DFT results

With r²SCAN, we obtain for the (110) surface of C15 MgZn2 (Fd-3m) a surface energy γ of 1.00 J/m2.